formula  symmetry  functional  maximum atomic magnetic moment μ_max [Bohr magnetons]  magnetisation μ_0M [T]  magnitude of the spin polarization at the Fermi level [%]  E(lowest non-FM order) − E(FM) [meV per magnetic atom]
CoZn  Pm-3m, #221  r²SCAN  1.56  0.00  0.0  -88.3